| Compound | Symmetry | Theory | Remark | Formation energy per atom [eV/atom] |
|---|---|---|---|---|
| intermetallic Hf3Pt2NiAl3 | P-62m, no. 189 | optPBE-vdW | doubtful: it includes the strain energy of another functional's geometry | -0.91 |
| Ag3Bi3ZrS8 (silver bismuth zirconium sulfide) | R-3m, no. 166 | HSE06 | - | -0.55 |
| ZrTi3C2S2 | P3m1, no. 156 | LDA | doubtful: it includes the strain energy of another functional's geometry | -1.49 |
| CaZn2AlSi (calcium zinc aluminum silicide) | I-4m2, no. 119 | PET-OMAD-S (machine-learned potential) | - | -0.29 |
| intermetallic ScRhCoIn | F-43m, no. 216 | HSE06 | doubtful: it includes the strain energy of another functional's geometry | -0.57 |
| intermetallic Hf3Zr3Ir4Cu2 | C2/m, no. 12 | SevenNet-0 (machine-learned potential) | doubtful: it relaxed to a cell whose proportions differ from the given one's by over 8% | -0.62 |
| La2ScPd4Sb3 (lanthanum scandium palladium antimonide) | P-4m2, no. 115 | HSE06 | - | -1.18 |
| Mg4Mn3CdS4Te4 | Cm, no. 8 | r2SCAN | - | -1.05 |
| intermetallic Zn2Ga2Al3 | C2/m, no. 12 | PBEsol | - | 0.03 |
| SbTaO4 | Cmc21, no. 36 | MS0 | - | -2.28 |
| Cd4HgSe2Te3 | R3m, no. 160 | HSE06 | - | -0.58 |
| intermetallic SrPdGa2 | R-3m, no. 166 | r2SCAN | - | -0.63 |
| Cs5Na3Te8 (cesium sodium telluride) | Cm, no. 8 | vdW-DF-cx | doubtful: it includes the strain energy of another functional's geometry | -0.92 |
| Rb2PtTe2 (rubidium platinum telluride) | Immm, no. 71 | PET-OMat-S (machine-learned potential) | - | -0.82 |
| Ru2Ir2CuAl3 | R-3m | SOGGA | doubtful: it includes the strain energy of another functional's geometry | -0.51 |
| Ti4SiCN | Cmc21, no. 36 | HSE06 | - | -1.18 |
| Y3GaSi3 | Imm2 | PET-MAD-S 1.6 (machine-learned potential) | - | -0.80 |
| SrAu3Zn2 | P6/mmm | BEEF-vdW | doubtful: it includes the strain energy of another functional's geometry | -0.41 |
| RbMnP (rubidium manganese phosphide) | P4/nmm, no. 129 | HSE06 | doubtful: it includes the strain energy of another functional's geometry | -0.22 |
| B4P2AsSb | Cm, no. 8 | r2SCAN | - | -0.11 |
| Ti2NbSi2 (titanium niobium silicide) | P4/mbm, no. 127 | r2SCAN | - | -0.80 |
| Ga3Al2N2Sb2P | Cm, no. 8 | r2SCAN | - | -0.28 |
| intermetallic Cd4LaGd3Pd8 | Pm-3m, no. 221 | r2SCAN | doubtful: it includes the strain energy of another functional's geometry | -0.67 |
| KScS2 (potassium scandium sulfide) | R-3m, no. 166 | PBEsol | - | -1.82 |